First-principles data

When Pd8Ga2Te (P4/mmm) is calculated with DFT (r2SCAN), the ΔH<sub>f</sub> is -0.45 eV/atom.

We ran DFT (r2SCAN) on the (0 1 0) surface of La<sub>2</sub>WN<sub>3</sub> (C2/m) and found that its surface energy per unit area is 0.89 J/m².

When LaInO (P4/nmm) is calculated with DFT (r2SCAN), the ΔH<sub>f</sub> is -2.24 eV/atom.

We ran DFT (r2SCAN) on LiIrO4 (P21/c) and found that its volume per atom is 10.4 Å³/atom.

When Zr<sub>5</sub>Al<sub>2</sub>C<sub>3</sub> (R-3m) is calculated with DFT (r2SCAN), the ρ<sub>calc</sub> is 5.48 g/cm3, the formation energy with respect to competing phases is 30 meV atom⁻¹, the cohesive energy of the solid is 6.66 eV/atom and the DOS at the Fermi level is 0.26 per eV per atom.

We ran DFT (r2SCAN) on the (20-21) surface of Cr3AlC2 (P63/mmc) and found that its surface energy per unit area is 1.79 J/m².

We ran r2SCAN+U+rVV10 on CsMn<sub>4</sub>Cl<sub>9</sub> (I4<sub>1</sub>/a) and found that its theoretical smallest direct band-gap energy E<sub>g</sub>,dir is 4.45 eV and its theoretical band-gap energy (incl. SOC) is 4.42 eV.

When Cu<sub>2</sub>SnSe<sub>2</sub>S (Cc) is calculated with DFT (r2SCAN), the ρ<sub>calc</sub> is 5.45 g/cm3, the formation energy with respect to competing phases is 19 meV atom⁻¹ and the cohesive energy of the solid is 3.54 eV/atom.

When Y<sub>3</sub>Co (Pnma) is calculated with DFT (r2SCAN), the ΔH<sub>f</sub> is -0.03 eV/atom.

When a neutral Cu vacancy in K2Cu2ThS4 (C2/m) (Cu-rich) is calculated with DFT (r2SCAN), the formation energy E<sub>f</sub> is 0.67 eV.

We ran DFT (r2SCAN) on Ba<sub>3</sub>Rh<sub>7</sub>B<sub>2</sub> (R-3m) and found that its volume per atom is 17.5 Å³/atom.

When Sc<sub>3</sub>BC<sub>3</sub> (P4/mmm) is calculated with DFT (r2SCAN), the net magnetic moment μ is 0.00 μB/atom.

We ran r2SCAN with independent particles and HSE06's gap, at long wavelengths on ScInS<sub>3</sub> (Cmc2<sub>1</sub>) (gap: HSE06, wavelength: 589, thickness: 500) and found that its long-wavelength refractive index (IPA) is 2.42 and its IPA birefringence Δn(0) in the static limit is 0.206.

We ran r2SCAN+rVV10 on the (3 1 0) surface of Hf<sub>2</sub>In (I4/mcm) and found that its surface energy per unit area is 1.86 J/m².

When Ge as a dilute alloying solute in Hf<sub>5</sub>BN<sub>4</sub> (I4/m) is calculated with DFT (r2SCAN), the solution energy of Ge is 2.26 eV, the Ge dissolution enthalpy under solute-saturated conditions is 3.72 eV and the Ge solute misfit volume ΔV is 15.4 Å3.

When Ba<sub>2</sub>CaUO<sub>6</sub> (P2<sub>1</sub>/c) is calculated with TASK, the theoretical difference between the minimum direct gap and the fundamental gap with the TASK functional is 0.00 eV.